Calculated properties

ordered Ba0.5Ca0.5S in #166
functional: DFT (r2SCAN)
volume: 27.9 Å³/atom